Pd4CuO5 (C2/c) was studied in r²SCAN+U, where its bulk modulus B equals 177 GPa.
Cu64O (Amm2) was studied in DFT-r2SCAN, where its bulk modulus B equals 161 GPa.